Simulation summary

TiSi2 (Fddd), Ti-site Ga (Ga_{Ti}), with a the shortest axis and c the longest
functional: r²SCAN
remark: not checked against measurements
relative formation energy of Ga (most stable site = 0) under extreme Ti-rich conditions, at which a native defect forms at no energy cost: 4.34 eV
relative formation energy of Ga (most stable site = 0) under extreme Si-rich conditions, at which a native defect forms at no energy cost: 0.00 eV
formation energy relative to the most stable Ga site, at the midpoint of the chemical potential range: 1.60 eV

gas-phase reaction GaH2(CF3) → GaH(CF3) + H
functional: ωB97M-V//PBE0-D3(BJ)
remark: not checked against measurements
bond dissociation enthalpy at 298 K: 336.8 kJ mol⁻¹
ΔG (298 K, 1 bar): 302 kJ mol⁻¹
ΔG (500 K, 1 bar): 278 kJ mol⁻¹
ΔG (700 K, 1 bar): 253 kJ mol⁻¹

oxygen vacancy in amorphous In–Ga–O (In:Ga = 1:2), 180-atom sample no. 4
functional: HSE06 (relaxed in HSE06)
remark: a learned potential made the glass; not checked against measurements; the RPA puts such levels lower in energy; corrected for the glass's own relaxation
energy separation E_C − E_T for the +2/0 transition between the lowest-energy sites of the two charge states: -0.14 eV

the gas-phase ion-pair formation e⁻ + Nb(vinyl)F4 → Nb(vinyl)F3⁺ (rearranged) + F⁻ + e⁻
functional: ωB97M-V//ωB97X-D3(BJ)
remark: not checked against measurements
0 K thermochemical limit for the reaction: 9.38 eV

SiCl3CH3 adsorbed on Si-terminated ZrSi2(021) (axes c < a < b)
functional: rev-vdW-DF2
remark: this method missed its lab check on binding energies
harmonic-oscillator adsorption free energy at 10 Pa, 200 °C: 0.80 eV
harmonic-oscillator adsorption free energy at 10 Pa, 300 °C: 1.04 eV
harmonic-oscillator adsorption free energy at 10 Pa, 400 °C: 1.27 eV

O vacancy in a stack of amorphous HfO2 and amorphous SiO2 between TiN(001) electrodes with 1.7 more O per nm², 6.5 Å from the electrode's outer plane at interface 2 (with the amorphous SiO2), in the amorphous SiO2, at a site bonded to 2 Si, 8.6×10¹³ per cm²
functional: LAK
remark: one site in one model; unstable Bader basins
number of electrons transferred from the defect to the electrode (Bader): 0.00

gaseous RhFCl2⁻, quartet, anion of: dichlorofluororhodium
functional: PBE0-D3(BJ)//ωB97X-D3(BJ)
remark: a ground state's spin is unsure
relative electronic energy of the doublet state (quartet = 0): 0.03 eV

surface-hydroxylated m-HfO2(-111) (2.3 OH_t and 2.3 OH_br per nm²), surface Hf atom (bonded to 6 O, and to O of the adsorbate; 1.8 Å below the adsorbate-free surface's top heavy atom) beside the adsorbed product of the step O-H* + O-Hf(OMe)3* → (O)2Hf(OMe)2* + MeOH (earlier: Hf(OMe)4 monomer binds at O-H and loses OMe as MeOH), coverage 0.76 per nm²
functional: r²SCAN on r²SCAN+rVV10 geometries
remark: the product may have lower forms
ground-state partial charge on Hf from Bader analysis: 2.66 e
net Bader charge of the core-ionized hafnium atom, core-hole charge included: 2.79 e